Calculated properties

| formula | case | functional | remark | result |
|---|---|---|---|---|
| methylated a-SiO2 slab modeling SiOCH, bearing 2.8 Si-CH3 groups and 1.4 OH groups per nm² | reaction Ru(tmm)(CO)3 → Ru(tmm)(CO)2* + CO (Ru(tmm)(CO)3 = tricarbonyl(trimethylenemethane)ruthenium) at a full inhibitor layer of butyltrihydroxysilane (bound by Si(nBu)(OH)3 → SiC4H11O3* + H*; 2.8 per nm²), less one molecule per cell,, in-plane cell area 1.45 nm², pressure of the gas 10 Pa | transition-state theory on HSE06-D3(BJ)//r2SCAN+rVV10 | not checked against measurements; from a constrained structure, not a true saddle; one patch of a glass that a learned potential made; the slab may have a lower form; with estimated vibrations | log10 of the net rate per site in s⁻¹ at 150 °C, for this reaction in the absence of competing ones -17.4; log10 of the net rate per site in s⁻¹ at 250 °C, for this reaction in the absence of competing ones -14.2; log10 of the net rate per site in s⁻¹ at 350 °C, for this reaction in the absence of competing ones -12.0 |
| bare Ru(0001) | reaction Ru(chd)(CO)3 → Ru(chd)(CO)2* + CO* (Ru(chd)(CO)3 = tricarbonyl(1,3-cyclohexadiene)ruthenium) at a full inhibitor layer of aniline (bound by aniline → C6H6N* + ½ H2; 1.9 per nm²), less one molecule per cell,, 1.57 nm² cell, gas at 10 Pa | transition-state theory on r2SCAN+rVV10 | not checked against measurements; with estimated vibrations | log10 of the net rate per site in s⁻¹ at 150 °C, for this reaction in the absence of competing ones 4.2; log10 of the net rate per site in s⁻¹ at 250 °C, for this reaction in the absence of competing ones 4.0; log10 of the net rate per site in s⁻¹ at 350 °C, for this reaction in the absence of competing ones 3.8 |
| clean W(110) | reaction AlMe3 → C3H8Al* + H* (by C-H scission; AlMe3 = trimethylaluminium) at a full inhibitor layer of (dimethylamino)trimethylsilane (bound by SiMe3(NMe2) → SiC5H14N* + ½ H2; 2.0 per nm²), in-plane cell area 1.48 nm², pressure of the gas 10 Pa | transition-state theory on rev-vdW-DF2//r2SCAN+rVV10 | not checked against measurements; from a constrained structure, not a true saddle; other bonds change too; the top may be a constrained point on the way into the layer; with estimated vibrations | log10 of the net rate per site in s⁻¹ at 150 °C, for this reaction in the absence of competing ones 0.0; log10 of the net rate per site in s⁻¹ at 250 °C, for this reaction in the absence of competing ones 0.0; log10 of the net rate per site in s⁻¹ at 350 °C, for this reaction in the absence of competing ones 0.1 |
| pristine TiN(100) | reaction [C6H3N3]H* + RuO4 → [C6H3N3]ORuO2(OH)* at a full inhibitor layer of benzotriazole (bound by benzotriazole → C6H4N3* + ½ H2; 5.0 per nm²), in-plane cell area 1.78 nm², pressure of the gas 10 Pa | transition-state theory on optB88-vdW//r2SCAN+rVV10 | not checked against measurements; from a constrained structure, not a true saddle; the adsorbed precursor is ionized, so this holds only at about one per cell; the true top may be higher; with estimated vibrations | log10 of the net rate per site in s⁻¹ at 150 °C, for this reaction in the absence of competing ones 0.3; log10 of the net rate per site in s⁻¹ at 250 °C, for this reaction in the absence of competing ones -0.2; log10 of the net rate per site in s⁻¹ at 350 °C, for this reaction in the absence of competing ones -2.0 |
| a-Si3N4 with 4.3 NH2/nm² and 4.3 NH/nm² | reaction N-H* + SiHCl3 → N-SiCl3* + H2, in-plane cell area 1.16 nm², pressure of the gas 10 Pa | transition-state theory on HSE06-D3(BJ)//r2SCAN+rVV10 | r2SCAN+rVV10 missed its lab check on sticking probabilities; includes a surface proton's move; its edge-sharing tetrahedra may be unusually reactive; one patch of a glass that a learned potential made; other bonds change too; the slab has a lower form; with estimated vibrations | log10 of the net rate per site in s⁻¹ at 150 °C, for this reaction in the absence of competing ones 0.0; log10 of the net rate per site in s⁻¹ at 250 °C, for this reaction in the absence of competing ones -0.2; log10 of the net rate per site in s⁻¹ at 350 °C, for this reaction in the absence of competing ones -0.4; log10 of the net rate per site in s⁻¹ at 450 °C, for this reaction in the absence of competing ones -0.5 |
| amorphous HfO2 with 6.7 OH per nm² | reaction [C6H5N]H* + Hf(OtBu)4 → [C6H5N]Hf(OtBu)3* + tBuOH (Hf(OtBu)4 = tetrakis(tert-butoxo)hafnium) at a full inhibitor layer of aniline (bound by aniline + OH* → C6H6N* + H2O; 4.2 per nm²), 1.19 nm² cell, gas at 10 Pa | transition-state theory on optB88-vdW//r2SCAN+rVV10 | not checked against measurements; crowded by its periodic images; from a constrained structure, not a true saddle; one patch of a glass that a learned potential made; the products lie above the transition state; with estimated vibrations | log10 of the net rate per site in s⁻¹ at 150 °C, for this reaction in the absence of competing ones -27.1; log10 of the net rate per site in s⁻¹ at 250 °C, for this reaction in the absence of competing ones -23.5; log10 of the net rate per site in s⁻¹ at 350 °C, for this reaction in the absence of competing ones -21.0 |
| clean Cu(111) | reaction HfCl4 → HfCl3* + Cl* at a full inhibitor layer of benzotriazole (bound by benzotriazole → C6H4N3* + ½ H2; 4.7 per nm²), less one molecule per cell,, in-plane cell area 1.48 nm², pressure of the gas 10 Pa | transition-state theory on rev-vdW-DF2//r2SCAN+rVV10 | not checked against measurements; the inhibitors move aside, over an unknown barrier; the product can fall back, so it assumes a further step that takes 1 s; with estimated vibrations | log10 of the net rate per site in s⁻¹ at 150 °C, for this reaction in the absence of competing ones -13.0; log10 of the net rate per site in s⁻¹ at 250 °C, for this reaction in the absence of competing ones -12.8; log10 of the net rate per site in s⁻¹ at 350 °C, for this reaction in the absence of competing ones -12.6 |
| amorphous Al2O3 with 7.2 OH per nm² | reaction O-[C4H12NSi]* + MoOF4 → O-MoOF3* + [C4H12NSi]F at a full inhibitor layer of bis(dimethylamino)dimethylsilane (bound by SiMe2(NMe2)2 + H* → SiC4H12N* + C2H7N; 1.8 per nm²), 1.11 nm² cell, gas at 10 Pa | transition-state theory on rev-vdW-DF2//r2SCAN+rVV10 | not checked against measurements; from a constrained structure, not a true saddle; one patch of a glass that a learned potential made; other bonds change too; the slab has a lower form; with estimated vibrations | log10 of the net rate per site in s⁻¹ at 250 °C, for this reaction in the absence of competing ones -5.3; log10 of the net rate per site in s⁻¹ at 400 °C, for this reaction in the absence of competing ones -4.2; log10 of the net rate per site in s⁻¹ at 550 °C, for this reaction in the absence of competing ones -3.5 |